Simulation summary

cubic ZrC (zirconium(IV) carbide) (space group Fm-3m), diffusion of interstitial In by optB86b-vdW on r2SCAN geometries (remark: not checked against measurements) => activation energy for migration in three dimensions 3.38 eV, solution energy at the highest saddle point, relative to bulk In 11.71 eV, E_int − E_min, with E_int for the true interstitial and E_min for the lowest-energy form, on a host site 2.01 eV, activation energy for migration as a true interstitial, with no stop on a host atom's site 1.37 eV
Ga2O3 with an amorphous structure, O atom (bonded to 2 Ga; to 3 Ga without the defect; 2.95 Å from the defect) at an O vacancy holding two H (charge +2; as one H on metal and a hydroxyl; the missing O was bonded to 3 Ga; nearest metals Ga at 1.7 Å, Ga at 2.1 Å, Ga at 2.9 Å, Ga at 3.3 Å and Ga at 3.4 Å) by r2SCAN (remark: not checked against measurements; a learned potential made the glass; without the cell's charged background, about 0.2 eV higher per unit of positive charge; with the core hole its sign may differ) => O 1s binding energy shift in the initial-state approximation, relative to the O mean in the pristine film -0.85 eV, initial-state ΔBE(O 1s) vs. the same atom without the defect -0.71 eV
Si(110), with one H on each top Si atom, recoil ejection of H from the surface, kick 50° from the outward normal at a random open azimuth to the H atom, which has 1 H-Si bond to the surface and is outermost, 1.25 nm² cell at 0 K by r2SCAN (remark: this method missed its lab check on differences between elements' cohesive energies) => unrelaxed binding energy of H (cost of removal as a neutral atom, all atoms fixed) 3.49 eV
(001)-oriented monoclinic ZrO2 after surface hydroxylation (7.5 × 10¹⁴ OH/cm² in bridging sites), N atom (in C9H17N2Zr; bonded to 2 C and Zr, and to Zr of the surface) of the adsorbed product of the step O-H* + ZrCp(NMe2)3 → O-Zr(C5H5)(NMe2)2* + HNMe2, θ = 0.93 nm⁻² by PBEsol ΔSCF on r2SCAN+rVV10 geometries (remark: not checked against measurements; the product may have lower forms) => N 1s chemical shift relative to N bonded to 2 C and Zr in gaseous cyclopentadienyltris(dimethylamido)zirconium, averaged over 3 such atoms -0.02 eV
Mo_i in amorphous Y2O3, net charge +3, mean of the cells by r2SCAN (remark: a learned potential made the glass) => Bader charge of Mo at the start of migration 1.81 e, M_tot at the migration IS 3 Bohr magnetons, Mo nearest-neighbor distance before migration 2.09 angstrom, glass strain energy at the initial minimum of the migration path 3.19 eV
alpha-quartz silicon(IV) oxide (space group P3221), Al-S pair (Al(Si)–S(O)), charge 0, spin 1/2, about C1 symmetry, nucleus: Si with 3 O at 1.59 to 1.60 Å and 1 S at 2.12 Å, 2.12 Å from the atom with the most spin by r2SCAN on HSE06 geometries => N↑ − N↓ in the atom's Voronoi cell 0.003 electrons
amorphous Al2O3 on the (-201) surface of β-Ga2O3, O atom (bonded to 3 Ga at 1.89 to 1.93 Å; 2.5 Å from the defect's centre; 6.1 Å into the β-Ga2O3 from the other interface) at an O vacancy (charge +2; 6.0 Å into the β-Ga2O3 from the interface) in a stack by HSE06 (remark: one small model of the interface; the glass has partly ordered) => ground-state intrinsic atomic orbital charge q_IAO of O -0.75 e
amorphous 5:1:3 indium-gallium-zinc oxide, In atom (bonded to 5 O; 3.83 Å from the defect) at an O vacancy holding one H (charge +1; as H on metal; the missing O was bonded to 2 In and 2 Zn; nearest metals In at 1.9 Å, Zn at 2.0 Å, Zn at 2.4 Å, In at 2.6 Å and Ga at 3.5 Å) by r2SCAN (remark: not checked against measurements; a learned potential made the glass; without the cell's charged background, about 0.2 eV higher per unit of positive charge; with the core hole its sign may differ) => In 1s binding energy shift in the initial-state approximation, relative to the In mean in the pristine film 0.31 eV, initial-state ΔBE(In 1s) vs. the same atom without the defect 0.15 eV
amorphous ternary oxide containing indium and gallium in a mole ratio of 1 to 5, O atom (bonded to 2 In and 1 Ga; 3.44 Å from the defect) at interstitial H (charge +1; as a hydroxyl; nearest metals Ga at 2.5 Å, Ga at 2.6 Å, In at 2.8 Å, Ga at 2.8 Å and In at 2.9 Å) by LAK on r2SCAN geometries (remark: such values missed their lab check; a learned potential made the glass) => ¹⁷O C_Q 5.22 MHz
sapphire (aluminum(III) oxide), Os atom occupying an Al lattice site (Os(Al)), charge -2, spin 1/2, about C1 symmetry, nucleus: O with 3 Al at 1.74 to 1.89 Å and 1 Os at 2.39 Å, 2.39 Å from the atom with the most spin by DD-PBE0 on HSE06 geometries (remark: this charge is never the stable one) => ¹⁷O hyperfine coupling (Axx + Ayy + Azz)/3 -146 MHz, ¹⁷O anisotropic HFCC A_aniso (A∥ = A_iso + 2A_aniso) -20.8 MHz, ¹⁷O NQCC 2.20 MHz, N↑ − N↓ in the atom's Voronoi cell 0.142 electrons
elementary step Ru(acac)2(CO)2(ads) → Ru(acac)(CO)2(ads) + acac(ads) on Zn-precovered Ru(0001) (15.7 Zn/nm²), 1.59 nm² cell, acac: acetylacetonate by rev-vdW-DF2 (remark: DFT didn't follow the whole path) => r(Ru···O) of the scissile bond in the transition structure 2.12 angstrom, TS imaginary mode frequency with a frozen slab (absolute value) 49 cm⁻¹, net Bader charge on the adsorbate in the activated complex -0.33 e, ΔE_ZPE‡ for the forward reaction -0.07 eV
rearranged form of bare monoclinic HfO2(001), then modified (O replaced by S: 0.9 per nm²), recoil ejection of S from the surface, kick along the outward normal to the S atom, which has 3 S-Hf bonds to the surface and is outermost, 1.06 nm² cell at 0 K, one trajectory after a recoil of 8.566 eV by r2SCAN molecular dynamics => vertical rise Δz of S at 7.62 fs 0.54 angstrom, vertical rise Δz of S at 15.91 fs 1.07 angstrom, vertical rise Δz of S at 23.9 fs 1.51 angstrom, vertical rise Δz of S at 35.81 fs 2.04 angstrom, vertical rise Δz of S at 51.76 fs 2.55 angstrom, vertical rise Δz of S at 69.76 fs 3.02 angstrom